Simulation summary

SiCl₂ on Si-terminated tetragonal MoSi₂(112) with 7.3 preadsorbed N atoms per nm² (slab cell with a surface area of 1.24 nm²) was studied in optB88-vdW//rev-vdW-DF2 (remark: the same calculation in rev-vdW-DF2 missed its lab check on clean surfaces; the surface itself rearranges; the layer has a lower arrangement that the search missed; may include a further rebuilding of the surface), where its adsorption energy (negative if bound) equals -1.91 eV and its change in adsorption energy from the clean surface (positive if weaker) equals 0.20 eV.
a vacant O site near the interface of SiO₂ on the (001) surface of Si₀.₅Ge₀.₅ strained to Si (4.5 Å from interface 2 in a-SiO₂, coordinated by 2 Si) was studied in DFT (r2SCAN) (remark: one site in one model; shallow levels aren't counted), where its stable charge across the gap of Si0.5Ge0.5 equals 0.00 e.
the gas-phase dissociation Rh(cod)⁺ → Rh⁺ + cod (cod: 1,5-cyclooctadiene) was studied in ωB97M-V//ωB97X-D3(BJ) (remark: not checked against measurements; far from the other functionals; an atom's spin-orbit lowering may be too small), where its dissociation energy at 0 K equals 3.90 eV.
The Al(Zn)–N(O) pair in InGaZnO₄ (indium gallium zinc oxide) [P2/m, monoclinic] (Ga and Zn ordered in rows, charge +1, spin 1/2, on the O site with 2 Ga and 2 Zn at a mean 2.03 Å, about Cs symmetry, nucleus: In with 6 O at 2.15 to 2.23 Å, 3.19 Å from the atom with the most spin) was studied in hybrid DFT (HSE06) (remark: the isotropic part lacks core polarization), where its principal ¹¹⁵In hyperfine value (smallest in size) equals -20.0 MHz, its principal ¹¹⁵In hyperfine value (middle in size) equals -20.0 MHz and its principal ¹¹⁵In hyperfine value (largest in size) equals -21.2 MHz.
Within PBEsol on r2SCAN geometries, Al on Ti's site (in the electrode's outer plane that the polarization points towards; nearest its centre are Al at 0.0 Å, N at 2.0 Å and N at 2.3 Å) in a stack of orthorhombic Hf₀.₅Zr₀.₅O₂ thin film between (111)-oriented TiN electrodes (remark: atoms' shifts narrowly missed their lab check; one small model of the interface; includes a wider rearrangement of the stack; atoms move off their sites; the stack's own moments are left out) is found to have an initial-state Ti 2p binding-energy shift caused by the defect (one atom 3.2 Å from the defect's centre) of 0.05 eV, an initial-state N 1s binding-energy shift caused by the defect (one atom 3.5 Å from the defect's centre) of 0.06 eV and an initial-state N 1s binding-energy shift caused by the defect (one atom 3.6 Å from the defect's centre) of -0.32 eV.
P2 adsorbed on Si-terminated IrSi(011) (axes b < a < c) was studied in rev-vdW-DF2, where its net Bader charge on the adsorbate equals 0.05 e, its work function change on adsorption (one adsorbate per 1.57 nm²) equals 0.00 eV and its highest harmonic wavenumber of the adsorbate equals 330 cm-1.
Co diffusion by exchange with a vacancy in NiSi (nickel silicide) [Pnma, orthorhombic] (replacing silicon, paired with a vacancy on the Si sublattice, b shortest and c longest axis, rich limits from elemental solids or vacancy formation energy falling to zero, secondary compounds ignored) was studied in PBEsol on r2SCAN geometries (remark: the same calculation in r2SCAN missed its lab check; an upper bound; diffusion in real samples may be far faster), where its activation energy of diffusion with equilibrium vacancies (Ni-rich) equals 1.66 eV and its activation energy of diffusion with equilibrium vacancies (Si-rich) equals 2.84 eV.
A C atom (in C7H6O; bonded to H, O and C, and to O of the surface) of reacted benzaldehyde (inserted into a surface Si-O bond) on dried amorphous SiO2, with strained, exposed Si and 1.4 free OH per nm² (coverage 0.69 per nm²) was studied in r2SCAN ΔSCF on r2SCAN+rVV10 geometries (remark: its lab check passed, but had no case like this; one small patch, and a learned potential made the glass; the surface is metastable, as it has a lower form; other products may be lower), where its core-level C 1s binding energy (from the vacuum level of the adsorbate-free surface, calibrated to one measured line) equals 293.80 eV.
Within ωB97M-V without VV10//ωB97X-D3(BJ), gaseous Ir(acac)(C4H6) (name: (acetylacetonato)(butadiene)iridium) is found to have a dipole moment of 2.05 D.
Within DFT (r2SCAN), an O vacancy with added N near the interface of amorphous Al2O3 on amorphous InGaZnO4 (0.6 Å into the amorphous Al2O3 from interface 1) (remark: one site in one model; shallow levels aren't counted; includes a wider rearrangement of the stack) is found to have a stable charge with the Fermi level at the VBM of amorphous InGaZnO4 of 3 e and a stable charge with the Fermi level at the CBM of amorphous InGaZnO4 of -1 e.
Within DFT (r2SCAN), a junction of two Cu3Au-type Al₃Sc(111) electrodes separated by a layer of Cl with an areal density of 11.5 atoms nm⁻² (aligned leads with parallel close-packed rows, layers given bottom to top) (remark: an idealized interface; a lower structure may exist) is found to have a net Bader charge per area of the Cl of -8.6 e/nm².
Within DFT (PBEsol), C on Al's site in wurtzite AlN [P63mc] (charge -1, C relaxed off the site) is found to have a distance from C to N (the nearest N among the neighbors of C and of its starting site) of 1.55 Å, a stretching force constant between C and N (the nearest N among the neighbors of C and of its starting site) of 5.8 eV/Å², a distance from C to N (the 2nd to 3rd nearest N among the neighbors of C and of its starting site) of 1.58 Å, a stretching force constant between C and N (the 2nd to 3rd nearest N among the neighbors of C and of its starting site) of 5.0 eV/Å², a distance from C to Al (the 2 nearest Al among the neighbors of C and of its starting site) of 2.24 Å and a stretching force constant between C and Al (the 2 nearest Al among the neighbors of C and of its starting site) of 3.1 eV/Å².